DFT results

| Formula | Space group | System | Functional | Remark | Result |
|---|---|---|---|---|---|
| RuAl | #221 | randomly distributed Al vacancies, 11.8 defects per 100 total sites or 24% of Al sites, initial moments parallel, no phonons, isotropic average, spin-up and spin-down conductivities summed | LDA + Kubo-Greenwood on PBEsol geometries | spin mixing could raise it; relaxed without spin | ρ_res 74.7 μΩ·cm; concentration-normalised residual resistivity of the defects 6.3 μΩ cm per % of sites |
| NiAl | Pm-3m | randomly placed Mo atoms on Ni sites, 11.8 per 100 lattice sites, or 24% of the Ni sites, atoms at rest, averaged over directions | r²SCAN + Kubo-Greenwood on PBEsol geometries | - | ρ_res 122 μΩ·cm; concentration-normalised residual resistivity of the defects 10 μΩ cm per % of sites |
| structurally amorphous Ni₅₄Al₃₆O₁₀ | - | static configuration from a melt quench | r²SCAN + Kubo-Greenwood on PBEsol geometries | this method missed its lab check on glasses; its elements have begun to separate, so it may depend on the cell's size; a learned potential made the glass | residual dc resistivity 127 μΩ·cm |
| amorphous Ru72Al18N10 | - | melt-quenched, atoms at rest | PBEsol + Kubo-Greenwood | the same calculation in r2SCAN missed its lab check on glasses; a learned potential made the glass | residual dc resistivity 132 μΩ·cm |
| structurally amorphous Ru₆₀Al₁₅N₂₅ | - | static configuration from a melt quench | r²SCAN + Kubo-Greenwood on PBEsol geometries | this method missed its lab check on glasses; its elements have begun to separate, so it may depend on the cell's size; a learned potential made the glass | residual dc resistivity 170 μΩ·cm |
| NiSi | #62 | random substitution of nickel by niobium, 12.0 defects per 100 lattice sites, i.e. 24% of the Ni sublattice, static lattice, directionally averaged | PBEsol + Kubo-Greenwood | the lattice partly rebuilt itself on relaxing; a cell changed shape, which a film might not allow; not fully relaxed | ρ_res 206 μΩ·cm; concentration-normalised residual resistivity of the defects 17 μΩ cm per % of sites |
| Al2La | Fd-3m | randomly placed Al atoms on La sites, 5.9 per 100 lattice sites, or 18% of the La sites, atoms at rest, averaged over directions | r²SCAN + Kubo-Greenwood on PBEsol geometries | - | ρ_res 93.8 μΩ·cm; concentration-normalised residual resistivity of the defects 16 μΩ cm per % of sites |
| Al | #225 | random substitution of aluminum by platinum, concentration of 2.9 per 100 host sites, no thermal vibrations, isotropic average | r²SCAN + Kubo-Greenwood on PBEsol geometries | - | ρ_res 7.3 μΩ·cm; concentration-normalised residual resistivity of the defects 2.5 μΩ cm per % of sites |
| ZrSi2 | Cmcm | randomly placed interstitial N atoms, 5.9 per 100 lattice sites, atoms at rest, averaged over directions | r²SCAN + Kubo-Greenwood on PBEsol geometries | not checked against measurements; the interstitials may not be on their most stable site | ρ_res 120 μΩ·cm; concentration-normalised residual resistivity of the defects 20 μΩ cm per % of sites |
| CoSi₂ | #225 | random substitution of silicon by sulfur, 2.9 defects per 100 lattice sites, i.e. 4% of the Si sublattice, static lattice, directionally averaged | LDA + Kubo-Greenwood on PBEsol geometries | - | ρ_res 11.5 μΩ·cm; concentration-normalised residual resistivity of the defects 4.0 μΩ cm per % of sites |
| Rh | #225 | random substitution of rhodium by zirconium, concentration of 12.0 per 100 host sites, no thermal vibrations, isotropic average | PBEsol + Kubo-Greenwood | - | ρ_res 38.3 μΩ·cm; concentration-normalised residual resistivity of the defects 3.2 μΩ cm per % of sites |
| TiSi | #62 | atomic site-swapping disorder, LRO parameter S = 0.75 (S = 1 ordered, S = 0 random), ferromagnetic starting moments, static lattice, direction-averaged, two-current model with spin channels in parallel | PBEsol + Kubo-Greenwood | not checked against measurements; spin mixing could raise it; may be somewhat high, as the method gives the perfect crystal a resistivity too; the host has few or slow carriers, so it may be off severalfold; the lattice partly rebuilt itself on relaxing; a cell changed shape, which a film might not allow; relaxed without spin | ρ_res 185 μΩ·cm |
| Ta | #229 | random substitution of tantalum by molybdenum, concentration of 12.0 per 100 host sites, no thermal vibrations, isotropic average | r²SCAN + Kubo-Greenwood on PBEsol geometries | spin-orbit coupling, which is left out, would probably raise it | ρ_res 7.3 μΩ·cm; concentration-normalised residual resistivity of the defects 0.61 μΩ cm per % of sites |
| Zr₄Al₃ | #191 | random substitution of aluminum by zirconium, 6.2 defects per 100 lattice sites, i.e. 14% of the Al sublattice, static lattice, directionally averaged | LDA + Kubo-Greenwood on PBEsol geometries | - | ρ_res 110 μΩ·cm; concentration-normalised residual resistivity of the defects 18 μΩ cm per % of sites |
| NiSi2 | Fm-3m | randomly placed Co atoms on Ni sites, 2.9 per 100 lattice sites, or 9% of the Ni sites, atoms at rest, averaged over directions | LDA + Kubo-Greenwood on PBEsol geometries | over 15% unsure, as the sampled cells differ; the extrapolation to zero broadening is over 20% unsure; may be somewhat high, as the method gives the perfect crystal a resistivity too | ρ_res 4.7 μΩ·cm; concentration-normalised residual resistivity of the defects 1.6 μΩ cm per % of sites |
| CuAl2 | I4/mcm | randomly placed Sb atoms on Al sites, 2.9 per 100 lattice sites, or 4% of the Al sites, atoms at rest, averaged over directions | r²SCAN + Kubo-Greenwood on PBEsol geometries | - | ρ_res 6.0 μΩ·cm; concentration-normalised residual resistivity of the defects 2.1 μΩ cm per % of sites |